## AcFeIO6 (P312)
HSE06 hybrid DFT results
remark: doubtful: it includes the strain energy of another functional's geometry
ΔHf: -1.64 eV/atom

## Cu3Pd4Ta2 (C2/m)
DFT-LDA results
remark: doubtful: it includes the strain energy of another functional's geometry
ΔHf: -0.30 eV/atom

## GePt3Sc (P4mm)
r²SCAN-L results
ΔHf: -0.80 eV/atom

## fluorite-type germanium dioxide
SevenNet-l3i5 (machine-learned potential) results
ΔHf: -1.00 eV/atom
measured: GeO2 (hexagonal, P3121): formation enthalpy -551 kJ/mol (298 K)

## NaLiRu2O6 (C2)
DFT-LDA results
remark: doubtful: it includes the strain energy of another functional's geometry
ΔHf: -1.50 eV/atom

## BiO9Pb2ScSn2 (Cmmm)
MACE-MPA-0 (machine-learned potential) results
ΔHf: -1.78 eV/atom

## Sr2AgBi (Pm-3m)
GGA-PBEsol results
ΔHf: -0.56 eV/atom

## GaTaY (P4/nmm)
HSE06 hybrid DFT results
ΔHf: -0.46 eV/atom